ScIrS3 (P21/m, #11)
functional: r2SCAN+rVV10
magnetic moment per atom: 0.00 μB/atom